[DFT-r2SCAN] Na2CoMnO4 (space group P2/m): density ρ = 4.58 g/cc, energy relative to the most stable decomposition products = 31 meV atom⁻¹, cohesive energy per atom = 4.48 eV/atom
[rev-vdW-DF2] tetragonal KCu2Se2 (space group #139): density ρ = 5.07 g/cc, energy relative to the most stable decomposition products = -32 meV atom⁻¹, density of states at the Fermi energy = 0.55 per eV per atom